HSE06@PBE predicts that orthorhombic KBiHf2O6 in No. 25 (under 2.5 GPa) has a computed VBM–CBM gap of 5.03 eV.

DFT (LDA) gives monoclinic CaLa2TiO6 in No. 14 (+1.5% [010] uniaxial strain) an average volume per atom of 13.1 Å3/atom.

DFT-PBEsol predicts that monoclinic Ti2NbMoS8 in No. 12 (+0.5% equibiaxial strain in (100)) has a lattice parameter a of 11.42 Å, a unit-cell parameter b of 6.908 Å, a length of lattice vector c of 6.661 Å, a theoretical density of 4.125 g/cm³, an avg. NN distance r_NN of 2.411 Å and a shortest Nb–neighbor distance in the first coordination shell of 2.442 Å.

PBE+D3(BJ) gives tetragonal Be3HgO4 in No. 121 an electron effective mass m* of 0.30 m0.

DFT-PBEsol gives orthorhombic Ca3PSb in No. 25 an average volume per atom of 33.7 Å3/atom.

DFT-PBEsol gives a sheet of ordered Mg0.5Cd0.5Cl2 a lattice parameter a of 6.429 Å, a unit-cell parameter b of 7.457 Å, an avg. NN distance r_NN of 2.530 Å, a thickness between the outermost atoms of 2.841 Å, a shortest Cd–neighbor distance in the first coordination shell of 2.620 Å and a longest Cd bond length in the first coordination shell of 2.626 Å.

SevenNet-0+D3(BJ) (machine-learned potential) predicts that tetragonal ordered AuI0.5Br0.5 in No. 109 has an E_form of -0.19 eV/atom.

DFT-PBE gives tetragonal B12PbSn in No. 123 (under 12 GPa) a lattice parameter a of 4.115 Å, a length of lattice vector c of 8.229 Å, a theoretical density of 5.431 g/cm³, an avg. NN distance r_NN of 1.853 Å, a shortest B–neighbor distance in the first coordination shell of 1.651 Å and a longest B bond length in the first coordination shell of 1.740 Å.